Computed values

Formula; Case; Functional; Remark; Result
surface-fluorinated monoclinic HfO₂(001) bearing 7.6 bridging fluorine atoms per square nanometer; "surface O atom (bonded to 2 Hf, and to B of the adsorbate; 0.2 Å below the adsorbate-free surface's top heavy atom) beside intact adsorbed BF3, coverage 0.95 per nm²"; HSE06 ΔSCF on r2SCAN+rVV10 geometries; "its lab check passed, but had no case like this; one of several forms of this termination; the surface is metastable, as it has a lower form"; "O 1s core ionization energy (relative to the vacuum level of the surface with no adsorbate, calibrated using one experimental peak) 537.55 eV; O 1s relative binding energy (substrate line set to zero) 1.07 eV"
SiO₂(101) (α-cristobalite, single SiOH: 4.9 nm⁻²); "O atom (in C5HCuF6O2; bonded to C and Cu; one of 2 alike) of the adsorbed product of the step O-H* + Cu(hfac)2 → O-Cu(hfac)* + Hhfac, coverage 0.61 per nm²"; r2SCAN ΔSCF on r2SCAN+rVV10 geometries; "its lab check passed, but had no case like this; the product may have lower forms"; "O 1s core ionization energy (relative to the vacuum level of the surface with no adsorbate, calibrated using one experimental peak) 538.75 eV; O 1s relative binding energy (substrate line set to zero) 0.77 eV; initial-state contribution to the O 1s core-level shift relative to the substrate peak 1.68 eV; final-state (screening) contribution to the O 1s binding energy shift from the substrate line -0.91 eV"
bare Ir(111); O atom (bonded to 3 Ir of the surface) of the adsorbed product of the step OH* → O* + H* (earlier: OH is adsorbed alone), coverage 0.98 per nm²; r2SCAN ΔSCF on r2SCAN+rVV10 geometries; the product may have lower forms; O 1s BE (vs. EF, one-point calibration to experiment) 530.12 eV
bare GaN(10-10); "O atom (in C5HF6O2; bonded to C, and to Ga of the surface; O-C 1.32 Å, O-surface Ga 1.87 Å) of reacted hexafluoroacetylacetone (enol) (split into C5HF6O2 (on Ga and N) and H (on N)), coverage 1.01 per nm²"; r2SCAN ΔSCF on r2SCAN+rVV10 geometries; "its lab check passed, but had no case like this; other products may be lower"; O 1s core ionization energy (relative to the vacuum level of the surface with no adsorbate, calibrated using one experimental peak) 536.75 eV
TiN(111)/Hf₀.₅Zr₀.₅O₂ (orthorhombic)/TiN(111) + 5.6 O/nm²; "O atom (bonded to 1 Hf at 2.07 Å and 3 Ti at 2.09 to 2.34 Å; 2.9 Å from the defect's centre; 1.3 Å outside the electrode's outer plane that the polarization points towards) at Cl on N's site (0.9 Å into the electrode from the electrode's outer plane that the polarization points towards) in a stack"; PBEsol ΔSCF on r2SCAN geometries; "atoms' shifts narrowly missed their lab check; one small model of the interface; the oxide has a head-to-head domain wall; the oxide's binding energies are probably too high"; Fermi-level-referenced O 1s binding energy (calibrated with one measured line) 531.41 eV
TaN(001)–amorphous Al₂O₃–TaN(001) junction; "O atom (bonded to 3 Al at 1.81 to 1.99 Å and 1 Ta at 2.19 Å; 2.0 Å into the amorphous Al2O3 from the electrode's outer plane) in a stack"; r2SCAN ΔSCF; "atoms' shifts narrowly missed their lab check; one small model of the interface; the stack has a lower, rebuilt form; the oxide's binding energies are probably too high"; Fermi-level-referenced O 1s binding energy (calibrated with one measured line) 532.29 eV
bare Cu2O(111); "surface O atom (bonded to 3 Cu, and to Al of the adsorbate; 0.4 Å below the adsorbate-free surface's top heavy atom) beside reacted AlMe2Cl (split into CH3AlCl (on Cu and O) and CH3O (with O from the slab, with no bond to the surface)), coverage 0.81 per nm²"; PBEsol ΔSCF on r2SCAN+rVV10 geometries; "its lab check passed, but had no case like this; another termination may be more stable; the surface is metastable, as it has a lower form; other products may be lower"; "O 1s core ionization energy (relative to the vacuum level of the surface with no adsorbate, calibrated using one experimental peak) 536.46 eV; O 1s relative binding energy (substrate line set to zero) 0.45 eV"
monoclinic ZrO2(010) between TiN(001) electrodes with 5.5 more O per nm²; "O atom (bonded to 1 Ti at 1.92 Å and 2 Zr at 2.02 to 2.27 Å; 2.8 Å from the defect's centre; 2.1 Å into the monoclinic ZrO2(010) from the electrode's outer plane) at C on N's site (in the electrode's outer plane) in a stack"; r2SCAN ΔSCF; "atoms' shifts narrowly missed their lab check; one small model of the interface; the oxide's binding energies are probably too high"; Fermi-level-referenced O 1s binding energy (calibrated with one measured line) 529.92 eV
(0001)-oriented hexagonal La₂O₃ with a hydroxylated surface carrying 10.0 OH sites per nm²; "surface O atom (bonded to H and 2 La; accepting an H bond from O; 0.2 Å above the adsorbate-free surface's top heavy atom) beside intact adsorbed HCOOH, coverage 0.83 per nm²"; r2SCAN ΔSCF on r2SCAN+rVV10 geometries; "its lab check passed, but had no case like this; one of several forms of this termination; the surface is metastable, as it has a lower form; at best metastable, as a reacted form is lower; a bond of the surface opens; a little less sure, as it converged slowly"; O 1s core ionization energy (relative to the vacuum level of the surface with no adsorbate, calibrated using one experimental peak) 534.57 eV
pristine AlN (101̄0) facet; "O atom (in C5H2F5O2; bonded to C, and to Al of the surface; accepting an H bond from O) of reacted hexafluoroacetylacetone (enol) (split into C5H2F5O2 (on Al and N) and F (on Al)), coverage 1.08 per nm²"; r2SCAN ΔSCF on r2SCAN+rVV10 geometries; "its lab check passed, but had no case like this; other products may be lower"; O 1s core ionization energy (relative to the vacuum level of the surface with no adsorbate, calibrated using one experimental peak) 536.85 eV
monoclinic ZrO₂(1̄11) hydroxylated to 4.5 bridged OH groups/nm²; "surface O atom (bonded to H and Zr, and to Si of the adsorbate; 0.4 Å above the adsorbate-free surface's top heavy atom) beside intact adsorbed SiF4, coverage 0.75 per nm²"; HSE06 ΔSCF on r2SCAN+rVV10 geometries; "its lab check passed, but had no case like this; a bond of the surface opens"; "O 1s core ionization energy (relative to the vacuum level of the surface with no adsorbate, calibrated using one experimental peak) 537.29 eV; O 1s relative binding energy (substrate line set to zero) 2.66 eV"
amorphous Ta₂O₅ with 4.7 OH groups/nm²; "surface O atom (bonded to 2 Ta, and to Ta of the adsorbate; 1.8 Å below the adsorbate-free surface's top heavy atom) beside the adsorbed product of the step O-H* + Ta(NMe2)5 → O-Ta(NMe2)4* + HNMe2, coverage 0.79 per nm²"; PBEsol ΔSCF on r2SCAN+rVV10 geometries; "its lab check passed, but had no case like this; one small patch, and a learned potential made the glass; the surface is metastable, as it has a lower form; the product may have lower forms"; "O 1s core ionization energy (relative to the vacuum level of the surface with no adsorbate, calibrated using one experimental peak) 535.30 eV; O 1s relative binding energy (substrate line set to zero) -0.04 eV"
uncovered (110) face of tantalum; "O atom (in C3H7O; bonded to C, and to 3 Ta of the surface) of reacted iPrOH (split into C3H7O (on Ta) and H (on Ta)), coverage 0.81 per nm²"; PBEsol ΔSCF on r2SCAN+rVV10 geometries; other products may be lower; O 1s BE (vs. EF, one-point calibration to experiment) 532.34 eV
amorphous Al2O3 between Pt(111) electrodes; "O atom (bonded to 3 Al at 1.83 to 1.91 Å; 4.1 Å into the amorphous Al2O3 from the electrode's outer plane) in a stack"; PBEsol ΔSCF on r2SCAN geometries; "atoms' shifts narrowly missed their lab check; one small model of the interface; the oxide's binding energies are probably too high"; Fermi-level-referenced O 1s binding energy (calibrated with one measured line) 530.05 eV
amorphous HfO2 between Pt(111) electrodes; "added O atom (bonded to 4 Pt at 2.00 to 2.07 Å; 2.9 Å into the electrode from the electrode's outer plane) at interstitial O (2.9 Å into the electrode from the electrode's outer plane) in a stack"; r2SCAN ΔSCF; "atoms' shifts narrowly missed their lab check; one small model of the interface; the stack has a lower, rebuilt form; includes a wider rearrangement of the stack"; Fermi-level-referenced O 1s binding energy (calibrated with one measured line) 530.96 eV